WMoN (P4/nmm) by r²SCAN => mean atomic volume 11.9 Å3/atom
RhSc$_3$S$_6$ (#148) by PBEsol => B$_0$ 74 GPa